Simulation summary

Calculations on the (Ta(Hf) + C(O)) complex in ferroelectric orthorhombic hafnium dioxide (lowest-energy structure taken separately for each charge) with HSE06 (remark: not checked against measurements) yield a P_min (q = -1, E_F at VBM), lowest principal value of the elastic dipole tensor P_ij (P > 0 for expansion) of 1.1 eV, an elastic dipole tensor, middle principal component, q = -1, E_F at VBM, positive if the defect expands the lattice of 4.8 eV and a largest elastic dipole eigenvalue at charge -1, Fermi energy at the valence-band maximum (positive if the lattice expands) of 6.9 eV.
With r2SCAN, we obtain for Be on Si's site next to S on C's site in 4H-SiC (space group P63mc) (in its lowest form at each charge) (remark: not checked against measurements) a lowest eigenvalue of the elastic dipole tensor in charge state 0 (positive for lattice expansion) of 8.9 eV, a middle principal value of the elastic dipole tensor P_ij at q = 0 (positive = expands the crystal) of 9.9 eV and an elastic dipole tensor, max. principal value (q = 0, > 0 for expansion) of 10.0 eV.
With HSE06, we obtain for the (F(O) + F(O)) complex in alpha-beryllium monoxide (lowest-energy structure taken separately for each charge) (remark: not checked against measurements) a P_min (q = -2, E_F at VBM), lowest principal value of the elastic dipole tensor P_ij (P > 0 for expansion) of 16.0 eV, an elastic dipole tensor, middle principal component, q = -2, E_F at VBM, positive if the defect expands the lattice of 17.9 eV and a largest elastic dipole eigenvalue at charge -2, Fermi energy at the valence-band maximum (positive if the lattice expands) of 42.6 eV.
With HSEsol, we obtain for the (Mg(Ga) + Cl(O)) complex in β-gallia (space group C2/m, no. 12) (lowest-energy structure taken separately for each charge) (remark: not checked against measurements) a lowest eigenvalue of the elastic dipole tensor in charge state 0 (positive for lattice expansion) of 11.9 eV, a middle principal value of the elastic dipole tensor P_ij at q = 0 (positive = expands the crystal) of 13.5 eV and an elastic dipole tensor, max. principal value (q = 0, > 0 for expansion) of 17.0 eV.
Calculations on C on O's site next to Si on Al's site in α-Al2O3 (space group R-3c) (in its lowest form at each charge) with DD-r²SCAN (remark: not checked against measurements) yield a P_min (q = -1, E_F at VBM), lowest principal value of the elastic dipole tensor P_ij (P > 0 for expansion) of 1.5 eV, an elastic dipole tensor, middle principal component, q = -1, E_F at VBM, positive if the defect expands the lattice of 10.0 eV and a largest elastic dipole eigenvalue at charge -1, Fermi energy at the valence-band maximum (positive if the lattice expands) of 13.8 eV.
With HSE06, we obtain for the (S(O) + N(O)) complex in α-quartz silicon(IV) oxide (lowest-energy structure taken separately for each charge) (remark: not checked against measurements) a P_min (q = -1, E_F at VBM), lowest principal value of the elastic dipole tensor P_ij (P > 0 for expansion) of 2.0 eV, an elastic dipole tensor, middle principal component, q = -1, E_F at VBM, positive if the defect expands the lattice of 3.1 eV and a largest elastic dipole eigenvalue at charge -1, Fermi energy at the valence-band maximum (positive if the lattice expands) of 9.2 eV.
With DD-r²SCAN, we obtain for the (Va(Sb) + Ga(Sb)) complex in gallium(III) antimonide (GaSb) (lowest-energy structure taken separately for each charge) (remark: not checked against measurements) a P_min (q = -1, E_F at VBM), lowest principal value of the elastic dipole tensor P_ij (P > 0 for expansion) of -15.6 eV, an elastic dipole tensor, middle principal component, q = -1, E_F at VBM, positive if the defect expands the lattice of -5.4 eV and a largest elastic dipole eigenvalue at charge -1, Fermi energy at the valence-band maximum (positive if the lattice expands) of -3.6 eV.
With HSE06, we obtain for the (Va(Sc) + Zr(Sc)) complex in cubic scandium(III) oxide (space group Ia-3, no. 206) (lowest-energy structure on the migration pathway) (remark: a rival form or path lies close; not checked against measurements) a P_min (q = -2, E_F at VBM), lowest principal value of the elastic dipole tensor P_ij (P > 0 for expansion) of 7.4 eV, an elastic dipole tensor, middle principal component, q = -2, E_F at VBM, positive if the defect expands the lattice of 8.4 eV and a largest elastic dipole eigenvalue at charge -2, Fermi energy at the valence-band maximum (positive if the lattice expands) of 15.8 eV.